| formula | symmetry | system | theory | result |
|---|---|---|---|---|
| YRu | Pm-3m | - | MN12-SX | density of states within about 0.2 eV of the Fermi energy 0.460 states/eV per atom; average vF 9.938 10⁵ m/s |
| NbPt2Se4Te2 | Cm | +1% uniaxial strain along [010] | EV93 | density of states within about 0.2 eV of the Fermi energy 0.475 states/eV per atom |
| VSnPt2S8 | P3m1 | - | HSE06+D3(BJ) | theoretical bandgap 0.00 eV |
| Bi2RuAlO6 | #148 | - | HSE06 hybrid DFT | maximum spin magnetic moment on a single atom 0.766 μB |
| Ta4V5 | #164 | on the lattice of Ta4Nb5 | WC | magnetization M 0.00 Bohr magnetons per atom |
| In6GaSb7 | #146 | - | r2SCAN+rVV10 | average volume per atom 33.7 Å^3/atom |
| CaCdCu4O6 | #11 | - | DFT (PBEsol) | average volume per atom 11.9 Å^3/atom |
| InMgSb | #160 | -3.6% biaxial strain in the (0001) plane | r2SCAN meta-GGA | density of states within about 0.2 eV of the Fermi energy 0.305 states/eV per atom; energy relative to the unstrained structure 14.37 meV/atom; direction-averaged in-plane stress σip (positive for tension) -2.365 GPa |